- Sr<sub>4</sub>PdAg<sub>2</sub> (space group C2/m): r2SCAN volume-normalized absorption cross section of a small nanosphere in water (400–700 nm) 47 μm²/μm³, volume-normalized absorption cross section of a small nanosphere in water (700–1350 nm) 6.9 μm²/μm³
- TiSb3S8 (space group R-3m): r2SCAN+rVV10 volume-normalized absorption cross section of a small nanosphere in water (400–700 nm) 7.7 μm²/μm³, volume-normalized absorption cross section of a small nanosphere in water (700–1350 nm) 11 μm²/μm³
- Tm3Cu4Sn4 (space group C2/m): r2SCAN volume-normalized absorption cross section of a small nanosphere in water (400–700 nm) 12 μm²/μm³, volume-normalized absorption cross section of a small nanosphere in water (700–1350 nm) 4.8 μm²/μm³
- BaPt6B4 (space group P-3m1): r2SCAN volume-normalized absorption cross section of a small nanosphere in water (400–700 nm) 18 μm²/μm³, volume-normalized absorption cross section of a small nanosphere in water (700–1350 nm) 9.0 μm²/μm³
- Ag3Sc3AlSe8 (space group R-3m): r2SCAN volume-normalized absorption cross section of a small nanosphere in water (400–700 nm) 5.5 μm²/μm³, volume-normalized absorption cross section of a small nanosphere in water (700–1350 nm) 4.0 μm²/μm³
- La<sub>2</sub>PtZn<sub>5</sub> (space group Cmcm): r2SCAN volume-normalized absorption cross section of a small nanosphere in water (400–700 nm) 21 μm²/μm³, volume-normalized absorption cross section of a small nanosphere in water (700–1350 nm) 3.7 μm²/μm³
- Ba<sub>3</sub>Pt<sub>2</sub> (space group P-3m1): r2SCAN volume-normalized absorption cross section of a small nanosphere in water (400–700 nm) 15 μm²/μm³, volume-normalized absorption cross section of a small nanosphere in water (700–1350 nm) 13 μm²/μm³
- YIr<sub>2</sub>GaSi (space group P4/nmm): r2SCAN volume-normalized absorption cross section of a small nanosphere in water (400–700 nm) 16 μm²/μm³, volume-normalized absorption cross section of a small nanosphere in water (700–1350 nm) 6.4 μm²/μm³
- L21 Ni<sub>2</sub>ZrIn: r2SCAN volume-normalized absorption cross section of a small nanosphere in water (400–700 nm) 14 μm²/μm³, volume-normalized absorption cross section of a small nanosphere in water (700–1350 nm) 7.6 μm²/μm³
- AgCuHgSnS<sub>4</sub> (space group I-4): r2SCAN volume-normalized absorption cross section of a small nanosphere in water (400–700 nm) 9.3 μm²/μm³, volume-normalized absorption cross section of a small nanosphere in water (700–1350 nm) 3.2 μm²/μm³
- LaRuGa<sub>3</sub> (space group Pm-3m): r2SCAN volume-normalized absorption cross section of a small nanosphere in water (400–700 nm) 11 μm²/μm³, volume-normalized absorption cross section of a small nanosphere in water (700–1350 nm) 5.9 μm²/μm³
- Y<sub>6</sub>PdAl<sub>2</sub> (space group P4<sub>2</sub>/mnm): r2SCAN volume-normalized absorption cross section of a small nanosphere in water (400–700 nm) 23 μm²/μm³, volume-normalized absorption cross section of a small nanosphere in water (700–1350 nm) 5.8 μm²/μm³
- Hf3Rh4Ge2Si2 (space group Immm): r2SCAN volume-normalized absorption cross section of a small nanosphere in water (400–700 nm) 12 μm²/μm³, volume-normalized absorption cross section of a small nanosphere in water (700–1350 nm) 4.9 μm²/μm³
- SrTiPt<sub>2</sub>Zn (space group I-4m2): r2SCAN volume-normalized absorption cross section of a small nanosphere in water (400–700 nm) 14 μm²/μm³, volume-normalized absorption cross section of a small nanosphere in water (700–1350 nm) 6.6 μm²/μm³
- Ti2IrPd2PtAl2 (space group P-4m2): r2SCAN volume-normalized absorption cross section of a small nanosphere in water (400–700 nm) 14 μm²/μm³, volume-normalized absorption cross section of a small nanosphere in water (700–1350 nm) 7.2 μm²/μm³
- La<sub>2</sub>Cu<sub>7</sub>Al<sub>12</sub> (space group P-3): r2SCAN volume-normalized absorption cross section of a small nanosphere in water (400–700 nm) 12 μm²/μm³, volume-normalized absorption cross section of a small nanosphere in water (700–1350 nm) 3.6 μm²/μm³